Ca2Li8AsP3 (Pm) / GGA-PBEsol / crystallographic density D_x 2.152 g/cm^3 / ⟨d_NN⟩ 2.567 Å / length of lattice vector a 7.354 Å / unit-cell parameter b 4.246 Å / c-axis length 7.892 Å / angle between the a and c axes of the conventional cell 108.1 deg
SbPS3 (Pmn21, #31) / r2SCAN+D3(BJ) / crystallographic density D_x 3.591 g/cm^3 / ⟨d_NN⟩ 2.291 Å / length of lattice vector a 3.571 Å / unit-cell parameter b 11.26 Å / c-axis length 11.45 Å / average nearest-neighbor distance around Sb (CN = 3) 2.547 Å